Simulation summary

Crystal	Space group	System	Theory	Remark	Result
monoclinic LiKRbAs	P21/m	-	PBEsol	-	energy of formation -0.43 eV/atom
ZrTaC2	Pmmn	(010) surface, 9.1 Å film	PBEsol	-	surface energy 1.67 J/m2
cubic SnCa6SiNF	F-43m	-	PET-MAD-S 1.6 (machine-learned potential)	-	elastic Debye temperature 421.4 K
orthorhombic SnZn5Li6	Immm	-	r2SCAN	-	computed band gap 0.00 eV
ScBiS2	-	(010) film, about 7 Å thick ({11-20} on the underlying hexagonal axes)	r2SCAN	-	electron affinity 3.95 eV
cubic AlZnPdTi(110)	F-43m	d_slab = 8.7 Å	HSE06	-	computed band gap 0.00 eV
trigonal Ir2ScBa3O9	P-3m1	Y substitutional on Ba (YBa) (site 1 of 2), substitution level 1/6	r2SCAN	-	substitution energy -1.37 eV
tetragonal NaPoSe2	I41/amd	neutral Se-on-Na antisite defect (SeNa), 32-atom supercell, elemental reference states	HSE06	doubtful: it includes the strain energy of another functional's geometry	defect formation energy 3.98 eV
Li6TaNbO8	Pm	-	LDA	doubtful: it includes the strain energy of another functional's geometry	energy of formation -2.70 eV/atom
Cs2Sr2AsSb	P4mm	neutral Sr-on-Cs antisite (14-fold site), 24-atom cell	HSE06	-	largest spin moment on one atom 0.039 μB
tetragonal MnV2Ti2(101)	I4/mmm	d_slab = 11.8 Å	optPBE-vdW	doubtful: it includes the strain energy of another functional's geometry	surface energy 2.44 J/m2
hexagonal Cu5Au	P-62m	-	r2SCAN+SOC	doubtful: it includes the strain energy of another functional's geometry	energy of formation -0.01 eV/atom
rhombohedral La8As3P3N	R-3m	neutral La vacancy defect (VLa) (6-fold site), calculated in a cell of 30 atoms	HSE06	-	density of states within about 0.4 eV of the Fermi level 0.262 states/eV per atom
Hf2ZrTiSe8	C2/m	sheet, 3 layers	rVV10	-	computed smallest direct gap 0.179 eV
Ba3Ag4Sn2	C2/m	(010) surface, 7.2 Å film	PBEsol	-	mean distance to the nearest neighbour 2.974 Å; distance between the film's outermost nuclei 5.035 Å; shortest distance between two atoms 2.723 Å
zinc blende gallium nitride	F-43m	Ru substitutional on Ga (RuGa), substitution level 1/16	r2SCAN+D3(BJ)	-	net spin moment of the cell 0.926 μB; largest spin moment on one atom 0.474 μB